Calculated properties

When N substituting for O paired with Ga substituting for Al in α-Al2O3 (R-3c) (charge 0, spin 1/2, about C1 symmetry, nucleus: Al with 5 O at 1.84 to 2.02 Å and 1 N at 2.01 Å, 2.01 Å from the atom with the most spin) is calculated with HSE06 (remark: the isotropic part lacks core polarization), the ²⁷Al isotropic hyperfine coupling constant is 5.16 MHz and the axial part b of the aluminum-27 hyperfine interaction (A∥ = A_iso + 2b) is 3.98 MHz.